Computed values

CuTiPSe5 [P-1], magnesium substituting for copper (Mg(Cu)), Wyckoff site 2i, x = 0.04, y = 0.35, z = 0.37 by HSE06 hybrid DFT => E(+1/0) - E_VBM 0.36 eV, E_CBM - E(+1/0) 0.57 eV
barium calcium silicide Ba3CaSi2 [Ibam], (010)-oriented surface, Ba-terminated, with Si beneath, from the bulk band edges by HSE06 hybrid DFT => electron affinity (EA) 1.6 eV
Hf3TiO8 [I-42m], (101) surface, ending in O over Hf by r2SCAN meta-GGA => averaged surface energy E_surf 1.50 J/m2, occupied surface-state energy referenced to the valence band top 0.15 eV, offset of the empty surface band minimum below the bulk CBM 0.27 eV, average isotropic surface stress (positive = tensile) 1.3 N/m
corundum Al2O3, N(i) migration, q = -3 by RPA+ on HSE06's orbitals (remark: this method missed its lab check) => E_m (3D) 2.51 eV
CaV0.375Zr0.625O3 [Pnma], random alloy by r2SCAN+U => mean atomic volume 12 Å^3/atom
rhombohedral Ca3SiO5 [R3m], chlorine substituting for oxygen (Cl(O)), on the 3a site, fractional coordinates 0, 0, 0.83 by HSE06 hybrid DFT (remark: further charges may be stable; The perfect crystal gains by a distortion that a defect or a carrier set off in another calculation, so it is probably unstable at 0 K, and these numbers are for the undistorted form) => E(+1/0) - E_VBM 4.75 eV, E_CBM - E(+1/0) 0.07 eV
SrTeO3 [P21/c], (100)-oriented surface, O-terminated, with Te beneath by r2SCAN meta-GGA => specific surface energy 0.2 J/m2
calcium manganese phosphide CaMn2P2 [I4/mmm], (103)-oriented surface, Mn-terminated, with P beneath by r2SCAN meta-GGA => directionally averaged tensile surface stress 1.5 N/m
yttrium silicide Y3Si [Pnma], (010)-oriented surface, Y-terminated, with YSi beneath by r2SCAN meta-GGA => perpendicular relaxation of the outermost yttrium atoms away from the slab's central plane -0.12 angstrom
scandium hafnium silicide Sc3Hf2Si4 [P41212], (001)-oriented surface, terminated by half a plane of Sc, with Sc and Si beneath by r2SCAN meta-GGA => averaged surface energy E_surf 1.67 J/m2, average isotropic surface stress (positive = tensile) 1.5 N/m
β-Li3PO4 [Pmn21], vacant oxygen site (Va(O)), under growth conditions most conducive to the defect, on the 2a site at (0, 0.82, 0.83) by r2SCAN with HSE06 band edges (remark: further charges may be stable) => formation energy E_f of the defect with charge +2 for a Fermi level at the top of the valence band -4.15 eV, formation energy E_f of the defect with charge +1 for a Fermi level at the top of the valence band -1.69 eV, formation energy E_f of the defect with charge 0 for a Fermi level at the top of the valence band 1.02 eV
TiCr2 [Fd-3m], (311) surface, ending in half a plane of Cr over Ti by r2SCAN meta-GGA => specific surface energy 3.2 J/m2